DFT results

crystal & system & functional & remark & result \\
\hline
monoclinic P21/c Hf$_{0.5}$Zr$_{0.5}$O$_2$ with 9.38% cation-site Mn doping and 4.69% of O sites vacant for charge compensation & cell and ions relaxed to zero stress, single Zr$_{15}$Hf$_{14}$Mn$_3$O$_{61}$ SQS cell & r2SCAN+rVV10 & - & mean Mn charge state from Bader partitioning, positive for electron loss 1.52 e; mean Hf charge state from Bader partitioning, positive for electron loss 2.71 e; mean Zr charge state from Bader partitioning, positive for electron loss 2.67 e; mean O charge state from Bader partitioning, positive for electron loss -1.35 e \\
bare W(110) & reaction AlMe3 → AlMe2* + Me* (AlMe3 = trimethylaluminium) at a full inhibitor layer of aniline (bound by aniline → C6H6N* + ½ H2; 2.0 per nm²), 1.48 nm² cell & r2SCAN+rVV10 & not checked against measurements & adsorbed-product state energy with respect to the isolated reactants -1.81 eV \\
a-InGaZnO$_4$ (cooling rate 3 K/ps) & O atom (bonded to 3 In; 3.84 Å from the defect) at an O vacancy holding two H (charge 0; as two H on metals; the missing O was bonded to 1 In, 1 Ga and 2 Zn; nearest metals Ga at 1.9 Å, Zn at 2.2 Å, In at 2.4 Å, Zn at 2.5 Å and Ga at 3.5 Å) & r²SCAN & not checked against measurements; a learned potential made the glass; with the core hole its sign may differ & initial-state ΔBE(O 1s) vs. the O mean in the defect-free film -0.56 eV; ΔE$_B$(O 1s, initial state) with respect to the same site in the defect-free cell 0.00 eV \\
tetragonal (P42/nmc) Hf0.5Zr0.5O2 with Ge on 6.25% of the cation sites & clamped to the polar phase's (111) plane at +2% biaxial strain, in its own lowest orientation, one quasi-random Hf15Zr15Ge2O64 cell & r2SCAN+rVV10 & this method missed its lab check; the tetragonal cell is distorted, and is tetragonal only on average & mean static dielectric constant at fixed strain 31.1; static ε$_{zz}$ at fixed strain, z along the film normal and the fourfold axis at about 55° to z 27.5; smallest principal component of the clamped static dielectric tensor 19.5; intermediate principal value of the clamped static dielectric tensor 31.5; greatest principal value of the static relative permittivity tensor at zero strain change 42.4 \\
reaction TiCpCl* → Ti(Cp)* + Cl* on Si-terminated C49-TiSi2(021) (axes a < c < b) & - & rev-vdW-DF2 & the saddle has no imaginary mode on a rigid slab; the surface itself rearranges; the barrier may be far too high, as the path may not begin at the reactant's lowest pose & length of the breaking Ti-Cl bond in the transition state 2.74 Å; net atomic Bader charges summed over the adsorbate in the transition state 0.30 e; zero-point energy contribution to the forward activation barrier -0.02 eV \\
gaseous Zr(MeCp)2 & name: bis(methylcyclopentadienyl)zirconium & ωB97M-V//ωB97X-D3(BJ) & not checked against measurements & vertical ionisation energy (VIE) 5.09 eV; adiabatic ionisation energy 5.01 eV; electron affinity (vertical) 0.16 eV; adiabatic electron affinity 0.25 eV; VDE (anion) 0.20 eV \\
an adatom of Sb on free-standing monolayer 1T-SnS2 & - & r2SCAN+rVV10 & a further charge may be stable & q at E$_F$ = E$_{VBM}$ + E$_g$/2 1 e \\
Ru(CH$_2$CHCHCH$_2$)* → Ru* + CH$_2$CHCHCH$_2$* on the Ru(10$\bar{1}$5) surface & - & harmonic transition-state theory on rev-vdW-DF2 & this method missed its lab check on barriers & log10(k$_1$/s⁻¹), forward step, T = 200 °C 4.4; log10(k$_1$/s⁻¹), forward step, T = 300 °C 5.9; log10(k$_1$/s⁻¹), forward step, T = 400 °C 7.0; log10 of the site-normalized backward rate constant in s⁻¹ at unit coverages, 300 °C 4.8 \\
the reaction Al(CH3CH(CH2)CH3)2F* → Al(CH3CH(CH2)CH3)F* + CH3CH(CH2)CH3* on Al-terminated Al3Ti(110) & - & r2SCAN+rVV10//rev-vdW-DF2 & this method puts whole depositions too far uphill & reaction energy with each species adsorbed separately -0.01 eV \\
lone iridium (Ir) atom on free-standing pristine monolayer 1H-WSe$_2$, lattice stretched 6% in both in-plane directions & adatom at its binding site & r2SCAN+rVV10 & this method missed its lab check & vertical distance from the sheet midplane 1.17 Å \\
rhenium at the Σ5 (210)[001] symmetric tilt grain boundary in bcc molybdenum & one segregated atom for every 0.89 nm² of boundary & r²SCAN & this method missed its lab check & E$_{seg}$,min (from a bulk Mo substitutional site, negative if bound) -0.31 eV \\
a-SiCN:H (39 at.% H, Si$_{36}$N$_{22}$C$_{28}$H$_{54}$) & reaction Si-N + H2 → Si-H + H-N of one molecule with one Si-N bond, for one 1.79 Å bond between the attacked Si (bound to 1 N, 3 C) and the leaving N (bound to 3 Si, at 106° and 115° to the bond), selected for a low-energy transition state & transition-state theory on r2SCAN+rVV10 & not checked against measurements; the glass is a bond-switching model; other bonds change too; the highest of 2 saddles; rough, as the saddle's unstable mode wasn't resolved; no tunnelling or back reaction & decadic logarithm of the kinetic prefactor in s⁻¹ with the zero-point vibrational term at 900 °C 7.7 \\